* La2PdO4 (Cmce), no spin: r2SCAN ΔEf -2.8 eV per atom
* Pt₇S₈ (Pmmm, no. 47): r²SCAN+rVV10, from the optical spectrum Drude plasma energy ħω_p 1.78 eV
* Ca3CdO4 (I4/mmm): r2SCAN atomic volume 14 Å³/atom
* W₄TaSi₉P (I4mm, no. 107): r2SCAN density ρ 9.78 g/cm3, cohesion energy 6.01 eV per atom, density of states at the Fermi level 0.228 per eV per atom
* (111)-oriented Sr₂LiGe₃ surface (Fddd, no. 70): r²SCAN+rVV10 γ_surf 0.9 J m⁻²
* Ga₄KRb₃O₈ (P2₁2₁2₁, no. 19): r²SCAN+rVV10 ΔEf -2.1 eV per atom
* GaTeBr (Pnnm, no. 58): HSE06+D3 atomic volume 30 Å³/atom
* Rb₂Cs₂Te₃S₃ (P1, no. 1): r²SCAN+rVV10 density ρ 4.21 g/cm3, E_hull (compound itself excluded from the hull) 21 meV atom⁻¹, cohesion energy 2.96 eV per atom